Simulation summary

When P42/nmc tetragonal ZrO2 containing 3.12% yttrium and 3.12% tantalum on the metal sites (stress-free, one quasi-random Zr30YTaO64 cell) is calculated with DFT-HSE06 (remark: not checked against measurements), the calculated band gap (counting any defect levels) is 5.63 eV.
When Te-doped m-ZrO2 (P21/c), 12.5 cat% Te (stress-free, one quasi-random Zr28Te4O64 cell) is calculated with HSE06 on r2SCAN+rVV10 geometries (remark: not checked against measurements), the calculated band gap (counting any defect levels) is 3.90 eV.